Simulation summary

Calculations on the reaction N-H* + NiCp2 → N-Ni(C5H5)* + CpH (first ligand exchange) on β-Si₃N₄(0001) with mixed NH₂ (6.0 per nm²) and NH (6.0 per nm²) termination (cell cross-section 1.50 nm² parallel to the surface) with r2SCAN+rVV10 (remark: not checked against measurements) yield a pre-reaction adsorption energy, negative when bound of -0.51 eV and a best-site reaction energy including product desorption, from separated reactants to separated products (best of the sites found) of 0.56 eV.
With HSE06-D3(BJ)//r2SCAN+rVV10 with a ωB97M-V cluster correction, we obtain for the etch step (*Ge)(*GeH)Ge(OH)2 + HF(g) → (*Ge)GeF(OH)2 + *GeH2 (HF breaking the Ge-Ge chain bond; once the site has reacted with 1 H2O) on H-Ge(110) surface with each top Ge atom singly terminated (computational cell spanning 1.36 nm² in the surface plane) (remark: not checked against measurements) an initial-state adsorption energy E_ad (negative for binding) of -0.56 eV and a reaction energy ΔE_r (product relative to isolated reactants) of 0.22 eV.
With rev-vdW-DF2//r2SCAN+rVV10, we obtain for the reaction H2O → OH* + H* (dissociative adsorption) on clean anatase TiO₂(101) (calculated in a cell of 1.16 square nanometers) (remark: not checked against measurements) a reactant E_ad (negative for exothermic adsorption) of -0.92 eV, a ΔE_rxn (separated reactants → product) of -0.52 eV and a reaction energy from the separated reactants to the product, at the best site found of -0.55 eV.
With rev-vdW-DF2//r2SCAN+rVV10, we obtain for the reaction Ga-O-H* + ZnEt2 → Ga-O-ZnEt* + C2H6 (next cycle's ligand exchange; following O-H* + GaMe3 → O-GaMe2* + CH4 and then O-GaMe2* + H2O → O-GaMe(OH)* + CH4 and then O-GaMe(OH)* + H2O → O-Ga(OH)2* + CH4; the grafted Ga is bonded to one O and one OH of the surface) on (101)-oriented alpha-cristobalite SiO₂ with a silanol number of 4.9 OH/nm2 (all single silanols) (calculated in a cell of 1.63 square nanometers) (remark: not checked against measurements; the starting surface has a lower form) a reactant E_ad (negative for exothermic adsorption) of -0.58 eV, an energy of reaction ΔE_r (reactants and products both separated) of -1.24 eV, a ΔE (separated reactants → adsorbed products, before desorption) of -1.51 eV and an energy required to desorb the gaseous product of 0.27 eV.
With HSE06-D3(BJ)//r2SCAN+rVV10, we obtain for the reaction GeH4(g) → GeH3* + H* (dissociative adsorption; GeH3 goes to the Ga atom and H to the P atom) at two bonded surface atoms (bare Ga and bare P) on clean (110) GaP (calculated in a cell of 1.25 square nanometers) (remark: not checked against measurements) a reactant E_ad (negative for exothermic adsorption) of -0.50 eV, a ΔE_rxn (separated reactants → product) of -0.33 eV and a reaction energy from the separated reactants to the product, at the best site found of -1.09 eV.
With ωB97M-V//r2SCAN+rVV10, we obtain for the reaction AsH3(g) → AsH2* + H* (dissociative adsorption; AsH2 goes to the In atom and H to the P atom) at two bonded surface atoms (bare In and bare P) on clean InP(111)A-2×2 (1.80 nm² cell) (remark: not checked against measurements) a pre-reaction adsorption energy, negative when bound of -0.39 eV and a ΔE_rxn from the separated reactants to the product of -0.86 eV.
With ωB97M-V//r2SCAN+rVV10, we obtain for the reaction H2O(g) → OH* + H* (dissociative adsorption) at two atoms of one trimer (bare As and bare As) on clean (2×2)-reconstructed GaAs(111)B surface (cell cross-section 1.66 nm² parallel to the surface) (remark: not checked against measurements) a pre-reaction adsorption energy, negative when bound of -0.25 eV.
Calculations on the ligand transfer F* + GeCl4 → Cl* + GeFCl3, which hands Cl to a top Sc atom (originally bonded to 5 F) on ScF3(100) at its fivefold site (1.62 nm² cell) with rev-vdW-DF2//r2SCAN+rVV10 (remark: not checked against measurements) yield a binding energy of the reactant on the surface before reaction (negative if bound) of -0.45 eV, a reaction energy at infinite separation of both reactants and products of 0.25 eV, a reaction energy before product desorption, relative to the separated reactants of -0.22 eV and an energy change on desorption of the gaseous product of 0.47 eV.
Calculations on the reaction NH3(g) + C2H5* → NH2* + C2H6(g) (exchange with a surface group; the molecule's H atom bonds to the surface group's C atom, and the rest of the molecule stays on the surface) at a surface In atom on InN(0001) with H background coverage around the reaction site (θ_H = 0.75 ML, neighbouring In site occupied by H, cell area 1.30 nm²) with RPBE//r2SCAN+rVV10 (remark: not checked against measurements) yield a pre-reaction adsorption energy, negative when bound of -0.93 eV, an E_rxn (separated products vs. separated reactants) of -0.87 eV and a reaction energy ΔE, separated reactants → adsorbed products (before desorption) of -0.25 eV.
Calculations on the ligand transfer F* + Ga(NMe2)3 → NMe2* + GaF(NMe2)2, which hands NMe2 to a top Al atom (originally bonded to 2 O and 2 F) on fluorinated α-Al₂O₃ (0001) surface with an F coverage of 10.2 nm⁻² (simulation cell with a 1.37 nm² cross-section parallel to the surface) with HSE06-D3(BJ)//r2SCAN+rVV10 (remark: not checked against measurements; the starting site has a lower form) yield a binding energy of the reactant on the surface before reaction (negative if bound) of -2.30 eV, a reaction energy at infinite separation of both reactants and products of -0.01 eV, a reaction energy before product desorption, relative to the separated reactants of -1.86 eV and an energy change on desorption of the gaseous product of 1.85 eV.
With r2SCAN+rVV10, we obtain for the ligand transfer F* + SiH2Cl2 → Cl* + SiH2FCl, which hands Cl to a top Ga atom (originally bonded to 3 F and 2 O) on fluorinated β-Ga₂O₃(010) with 11.6 F/nm² (simulation cell with a 1.37 nm² cross-section parallel to the surface) (remark: not checked against measurements; the surface is metastable, as it has a lower form) a binding energy of the reactant on the surface before reaction (negative if bound) of -0.88 eV and a reaction energy before product desorption, relative to the separated reactants of -0.95 eV.
Calculations on the reaction O-H* + Si2Cl6 → O-Si(SiCl3)Cl2* + HCl (first ligand exchange; SiCl3 = trichlorosilyl) on GaN(0001) with every top Ga atom capped, three in four by OH and one in four by H₂O (cell cross-section 1.05 nm² parallel to the surface) with ωB97M-V//r2SCAN+rVV10 (remark: not checked against measurements; a more strongly bound state lies off this path; other bonds change too; the polar slab has an unscreened field) yield a pre-reaction adsorption energy, negative when bound of -0.50 eV.
With HSE06-D3(BJ)//r2SCAN+rVV10 with a ωB97M-V cluster correction, we obtain for the etch step (*Si)2(*SiH)Si(NH2) + HCl(g) → (*Si)2SiCl(NH2) + *SiH2 (HCl breaking the Si-Si dimer bond) on Si(100)-(2×1):H with one H per dimer atom (computational cell spanning 1.18 nm² in the surface plane) (remark: not checked against measurements; a proton is already shared or passed in the adsorbed state) an initial-state adsorption energy E_ad (negative for binding) of -0.57 eV.
With RPBE//r2SCAN+rVV10, we obtain for the reaction N-H* + SiCl4 → N-SiCl3* + HCl (first ligand exchange) on TiN(111), with a full layer of NH in the places of the next N (0.93 nm² cell) (remark: not checked against measurements) a pre-reaction adsorption energy, negative when bound of 0.23 eV, an E_rxn (separated products vs. separated reactants) of 0.34 eV, a best-site reaction energy including product desorption, from separated reactants to separated products (best of the sites found) of 0.28 eV, a reaction energy ΔE, separated reactants → adsorbed products (before desorption) of 0.34 eV and a ΔE_des of the gaseous product of 0.01 eV.
Calculations on the ligand transfer F* + Al(CH3)3 → CH3* + AlF(CH3)2, which hands CH3 to a top Zr atom (originally bonded to 6 F; already with 1 CH3 in place of as many F) on β-ZrF₄(100) slab (simulation cell with a 1.54 nm² cross-section parallel to the surface) with RPBE//r2SCAN+rVV10 (remark: not checked against measurements) yield a binding energy of the reactant on the surface before reaction (negative if bound) of 0.12 eV, a reaction energy before product desorption, relative to the separated reactants of 0.81 eV and an overall reaction energy for the lowest-energy surface structure found, separated reactants to separated products of 0.60 eV.
Calculations on the ligand transfer F* + AlCl2(CH3) → Cl* + AlFCl(CH3), which hands Cl to a top Zr atom (originally bonded to 5 F and 3 O) on F-terminated m-ZrO₂(1̄11) (18.0 F nm⁻²) (simulation cell with a 1.33 nm² cross-section parallel to the surface) with ωB97M-V//r2SCAN+rVV10 (remark: not checked against measurements; the starting site has a lower form; the surface is metastable, as it has a lower form) yield a binding energy of the reactant on the surface before reaction (negative if bound) of -1.45 eV, a reaction energy at infinite separation of both reactants and products of 0.16 eV, a reaction energy before product desorption, relative to the separated reactants of -1.46 eV and an energy change on desorption of the gaseous product of 1.62 eV.